According to r2SCAN ΔSCF on r2SCAN+rVV10 geometries, an N atom (in a molecule with no bond to the surface; bonded to 2 C and Ta; N-C 1.44 to 1.45 Å, N-Ta 2.04 Å; one of 4 alike) of intact adsorbed Ta(NMe2)5 on clean NiAl(110) surface (θ = 1.08 nm⁻²) (remark: its lab check passed, but had no case like this; the hole is probably overscreened in this small cell) has a N 1s BE (vs. EF, one-point calibration to experiment) of 397.55 eV.